| compound | space group | case | theory | remark | result |
|---|---|---|---|---|---|
| Al5SiAs2Sb4 | Cm, No. 8 | dopants far apart | DFT-PBEsol | - | computed HOMO-LUMO energy gap ΔEHL 0.000 eV |
| CdHg2S3 | Cc | - | Stillinger-Weber (force field) | - | B0 66 GPa |
| Sb6Se6Te2S | Cm, No. 8 | - | r²SCAN+D3(BJ) | - | directionally averaged hole effective mass (harmonic mean) 0.354 m₀; alloy formation enthalpy from the R3m parent compounds Sb2Se2Te and Sb2Se2S 1.231 meV per atom |
| CaAuCuGe2 | I-4m2 | (100) surface, 8.5 Å film | DFT-PBEsol | doubtful | near-Fermi-level density of states (DOS, window half-width ≈ 0.2 eV) 0.407 states/eV per atom |
| Ca2W2N5 | C2/m | (110) surface, 14.0 Å film | DFT (r2SCAN) | - | average nearest-neighbor distance 1.958 Å; z_max − z_min of the slab's atomic positions 13.14 Å; closest atom–atom distance 1.758 Å |
| IrNi3Se8 | P-3m1 | sheet, 2 layers | r²SCAN+rVV10 | - | near-Fermi-level density of states (DOS, window half-width ≈ 0.2 eV) 0.346 states/eV per atom |
| SrCa3Zn2 | P4mm, No. 99 | - | DFT-PBEsol | - | near-Fermi-level density of states (DOS, window half-width ≈ 0.4 eV) 0.826 states/eV per atom |
| La2Ni2GeSi | P-6m2, No. 187 | - | r²SCAN+rVV10 | - | near-Fermi-level density of states (DOS, window half-width ≈ 0.4 eV) 0.871 states/eV per atom |
| CdZnTe2 | C2, No. 5 | In_{Cd} (site 2 of 3), 1 in every 9 substituted | PET-MAD-S 1.6 (machine-learned potential) | - | substitution energy E_sub 0.4 eV |
| Al3NAsSb | Cm | neutral N vacancy (site 1 of 2), 36-atom cell, from the pure elements | hybrid DFT (HSE06) | doubtful: it includes the strain energy of another functional's geometry | defect formation energy 2.3 eV |
| Nb2S(100) surface | P4/nmm, No. 129 | 5.0-Å-thick slab | DFT-PBEsol | - | WF 3.9 eV |
| K2TiBr4I2(001) surface | C2/m, No. 12 | 18.7-Å-thick slab | HSE12 | - | E_vac − E_CBM 4.1 eV |
| Sr3In2Sn2 | Immm, No. 71 | Ge_{Sn}, 1 in every 10 substituted | EV93 | - | near-Fermi-level density of states (DOS, window half-width ≈ 0.4 eV) 0.349 states/eV per atom |
| Co2PtAl3 | P4/mmm, No. 123 | - | MACE-MPA-0 (machine-learned potential) | doubtful: it relaxed to a cell whose proportions differ from the given one's by over 8% | formation energy from the elements -0.7 eV/atom |
| Cu4Te2S | P21/m, No. 11 | N_{i}^{0}, 28-atom supercell, referenced to the pure elements | SG4 | doubtful: it includes the strain energy of another functional's geometry | defect formation energy 1.7 eV |
| Sc5Ag4In | P4/mmm | - | r²SCAN+SOC | - | computed band gap 0.0 eV |
| Sr2Zn3O5 | Immm, No. 71 | V_{O}^{0} (site 3 of 3), 50-atom supercell, referenced to the pure elements | hybrid DFT (HSE06) | doubtful: it includes the strain energy of another functional's geometry | defect formation energy 4.2 eV |
| Ir4Ni2Pd3 | Immm | - | HSEsol | - | cell volume per atom 13 A^3/atom |
| La2Pd3NiGa2 | P3m1, No. 156 | Pd_{i}^{0}, 32-atom simulation cell | MS-PBEl | doubtful: a label or description may not fit the structure that was computed | near-Fermi-level density of states (DOS, window half-width ≈ 0.4 eV) 0.578 states/eV per atom |
| Na2ScO6I | R-3, No. 148 | Te_{I}, 1 in every 4 substituted | DFT-PBEsol | - | substitution energy E_sub -1.1 eV |
| RbGeSbBr6 | P312, No. 149 | - | DFT (r2SCAN) | - | me* 0.67 m₀ |
| V11Ir(001) surface | Immm, No. 71 | 6.2-Å-thick slab | vdW-DF-C09 | doubtful: it includes the strain energy of another functional's geometry | surface energy σ 3.4 J m-2 |
| NbCoAl(100) surface | Pnma, No. 62 | 9.0-Å-thick slab | r²SCAN+rVV10 | - | WF 4.3 eV |
| NaVO2F2 | P21 | Li substituting for Na, 1 in 4 | DFT (r2SCAN) | - | a 6.292 Å; unit-cell parameter b 3.491 Å; lattice constant c 7.057 Å; avg. dopant–NN distance (6 neighbors) 2.122 Å; volumetric strain based on volume per atom -3.809 % |